K2BC3N3 in Fdd2, #43, Se on the N site (4-fold site), 1-in-12 replacement by LDA → total spin moment per cell 1 μ_B, highest spin magnetic moment among all atomic sites 0.601 μ_B
benitoite-type BaSi4O9, Cu on the Si site (6-fold site), 1-in-8 replacement by r²SCAN+rVV10 → total spin moment per cell 1 μ_B, highest spin magnetic moment among all atomic sites 0.751 μ_B
strontium bismuth aluminum oxide (SrBi2Al2O7) in R32, #155, Si on the Al site, 1-in-8 replacement by HSE06 (remark: doubtful) → total spin moment per cell 1 μ_B
MgFeAlO4 in Imma, neutral Mg vacancy, 28-atom cell by r²SCAN → total spin moment per cell 0.000 μ_B, highest spin magnetic moment among all atomic sites 4.021 μ_B
Al5P3Sb2 in Imm2, #44, neutral Al on the P site (site 2 of 2), 50 atoms per supercell by PBEsol (remark: doubtful: it relaxed to a cell whose proportions differ from the given one's by over 8%) → total spin moment per cell 0.500 μ_B, highest spin magnetic moment among all atomic sites 0.069 μ_B
ZnReF6 in R-3, Cd substituting for Zn, 1 in 4 by PBEsol → total spin moment per cell 12 μ_B, highest spin magnetic moment among all atomic sites 1.709 μ_B
sodalite-type Cd4Al6O12Te, Si on the Al site, 1-in-12 replacement by N12-SX (remark: doubtful) → total spin moment per cell 1 μ_B
K2H2MnOF5 in P21/m, neutral Mn interstitial, 44-atom cell by HSE06 (remark: not the ground state) → total spin moment per cell 23 μ_B, highest spin magnetic moment among all atomic sites 4.340 μ_B